formula & symmetry & case & method & remark & work function φ [eV] \\
\hline
C49 hafnium digermanide & - & (100) slab, film thickness 5.7 Å & PBEsol & doubtful: the cell's symmetry or starting geometry may have kept it from a lower structure & 4.51 \\
Hf$_8$Sn & I4/mmm & (100) slab, film thickness 9.5 Å & r2SCAN & - & 3.54 \\
AuCu$_5$ & - & (10-10)-oriented slab, ~12 Å thick ({11-20} of the parent hexagonal lattice), outermost Cu replaced by Ag & r2SCAN & - & 4.18 \\
YZn$_2$Zr & - & (110)-oriented slab, thickness: approx. 7 Å, indexing: ordered cell, substitution: La for outermost Y & r2SCAN & - & 3.09 \\
Hf4AlC2Se & P-6m2 & (11-20) surface, 6.6 Å film & HSE06 & - & 3.42 \\
AlCaPt$_2$Si & P4/nmm & (100) slab, film thickness 16.5 Å & r2SCAN & - & 3.87 \\
AgSbSe & Pnma & (010) surface, 8.6 Å film & PBEsol & - & 4.85 \\
Ta3WMo2 & P4/mmm & (101) surface, 9.1 Å film & vdW-DF & - & 3.33 \\
Ba3Ga4Si2 & C2/m & (110) surface, 16.2 Å film & r²SCAN+D3(BJ) & - & 3.05 \\
Nb$_3$Ru$_4$Ta & P4/mmm & (110) slab, film thickness 6.4 Å & PBEsol & - & 4.66 \\
As$_6$La$_5$Y & C2/m & (010) slab, film thickness 19.3 Å & PBEsol & - & 3.32 \\
Ba2SrCa & P4mm & (110) surface, 6.8 Å film & HSE06 & - & 2.35 \\